{"compound": "AcGaN", "space_group": "R-3m", "system": "(10-11) surface", "method": "DFT (r2SCAN)", "surface energy per unit area [J m-2]": 1.05}
{"compound": "Ga3Pt4Y2", "space_group": "Cmce", "method": "DFT (r2SCAN)", "net magnetic moment μ [Bohr magnetons per atom]": 0.00}